crystal	symmetry	method	reflectivity (450 nm) [%]	reflectivity (550 nm) [%]	reflectivity (633 nm) [%]	reflectivity (650 nm) [%]
Y2ScZrN4	P2/m	r2SCAN	22	11	2	1
Ti2Ir2PdCuAl2	P-4m2	r2SCAN	38	47	51	52
La3ZnSn	C2/m	r2SCAN	56	58	57	58
CaAg3In3	Pmmn	r2SCAN	67	67	71	72
BaHfPt	#129	r2SCAN	37	43	48	50
Sc6Ir5Ga	Immm	r2SCAN	31	48	61	64
Mg2Pd4AuSb	R-3m	r2SCAN	45	45	53	56
PaVCo2H6	#166	r2SCAN	44	47	44	45
TaWCrMn	#216	r2SCAN	61	62	65	65
MgGa2	#65	r2SCAN	85	87	86	86
Ca5Mg2Zn	#55	r2SCAN	62	70	74	74
Ta3Nb3Ru2	#71	r2SCAN	55	57	59	60
RhPtAs	F-43m	r2SCAN	42	49	58	56
La2NiGa7	#115	r2SCAN	55	59	63	63
La2MnAgN	#123	r2SCAN	40	46	48	46
NiPdNbTe3	#11	r2SCAN+rVV10	45	43	42	42
Y3Ag5	#189	r2SCAN	53	55	53	53
Sr2MnFeO6	#225	r2SCAN+U	25	20	12	10
Rb3Y2HfS6	#12	r2SCAN+rVV10	16	14	14	14
Ca2CuAg	P21/m	r2SCAN	60	71	67	66
La2SbTe	#59	r2SCAN+rVV10	32	31	28	28
NaAgF5	#15	r2SCAN	36	38	39	39
Y3Mg3PtGe2	#189	r2SCAN	52	44	52	52
Ce2Ru2Sn	#65	r2SCAN	56	57	60	60
Ti10Si3Sb3	#189	r2SCAN	45	53	54	54
Sc2MnCo2	#71	r2SCAN	54	56	54	54
Sc5GeS5	#12	r2SCAN	29	29	31	32
Ta7Ir6	R-3m	r2SCAN	55	55	54	54
In3Sn	#71	r2SCAN	89	88	87	87
Hf6MoIr5	#65	r2SCAN	46	49	49	49
ThPd6Hg	#123	r2SCAN	55	50	46	45
Na2AgSnCl6	#146	r2SCAN+rVV10	11	6	11	16